DFT results

| Formula | Space group | measured | Functional | Result |
|---|---|---|---|---|
| Y3Mn3S8 | R-3m | - | r²SCAN + spin-orbit coupling | magnetic polarization J (spin only) 0.51 T |
| Tl2ZrF6 | P42/mnm | - | r²SCAN + spin-orbit coupling | r2SCAN+SOC band gap 4.90 eV |
| Li3Pm2SmS6 | C2/m | - | r2SCAN meta-GGA | hole effective mass perpendicular to the ab plane 0.45 mₑ; hole effective mass along the b axis 2.3 mₑ; hole effective mass along the a axis 2.3 mₑ |
| hexagonal Ti6GaSb2 | P-62m | - | r2SCAN meta-GGA | NN Ti–Ga separation 2.52 Å; NN Ti–Sb separation 2.76 Å |
| orthorhombic LaMgNiIn3 | Pmma | - | r2SCAN meta-GGA | reflectance (λ = 450 nm) 56 %; reflectance (λ = 550 nm) 60 %; reflectance (λ = 633 nm) 65 %; reflectance (λ = 650 nm) 65 % |
| tetragonal lithium tetraborate | I41cd | optical gap 7.3 eV (absorption edge) | HSE06 hybrid DFT | theoretical bandgap energy 7.76 eV |
| triclinic CaCoP2O7 | P-1 | - | HSE06 hybrid DFT | theoretical smallest direct gap 4.96 eV |
| hexagonal Zr6MnAs2 | P-62m | - | r2SCAN meta-GGA | density of states at the Fermi level 0.61 per eV per atom |
| tetragonal ZnIrSbO6 | P42nm | - | r2SCAN meta-GGA | maximum spin moment within an atomic sphere 0.79 Bohr magnetons; energy of the lowest competing magnetic order relative to the lowest altermagnetic order -17 meV per magnetic atom |
| hexagonal Hf3Co2RhGa3 | P-62m | - | r2SCAN meta-GGA | net magnetization 0.00 μB per atom |
| orthorhombic Zr4O | Cmce | - | r2SCAN meta-GGA | bulk modulus B0 124 GPa |
| monoclinic NaMgPSO3·9H2O | P21 | - | r²SCAN+rVV10 | pressure derivative of the band gap 155 meV/GPa; theoretical ∂Eg/∂(ln V) -5.35 eV; theoretical hydrostatic deformation potential of the lowest direct gap (dE/d ln V) -5.36 eV; bulk modulus (K) 34.6 GPa |
| orthorhombic BaAuScTe3 | Pnma | - | r²SCAN+rVV10 | 5s-projected electron count per Te site in the occupied bands 1.8; occupied Te 5s band centre relative to the VBM -11.30 eV; 5p-projected electron count per Te site in the occupied bands 4.9; occupied Te 5p band centre relative to the VBM -2.80 eV |
| trigonal MgAg2ZnGa | P3m1 | - | r2SCAN meta-GGA | imaginary part of the interband dielectric function at 3 eV 12; imaginary part of the interband dielectric function at 5 eV 3.3 |
| tetragonal Cu3Se2 | P-421m | - | r2SCAN meta-GGA | ratio of absorption cross-section to particle volume for a small sphere suspended in water at wavelengths of 400 to 700 nm 10 μm²/μm³; ratio of absorption cross-section to particle volume for a small sphere suspended in water at wavelengths of 700 to 1350 nm 13 μm²/μm³ |
| tetragonal Cu2NiSn | P4/mmm | - | r2SCAN meta-GGA | unscreened free-carrier plasma energy ħω_p 7.16 eV; minimum Drude plasma frequency over polarization directions 6.51 eV; lowest plasmon energy 15.87 eV; −ε1/ε2 at 633 nm 0.40; solar absorptance at zero transmittance 34 %; luminous transmittance of a 10 nm thick film 30 % |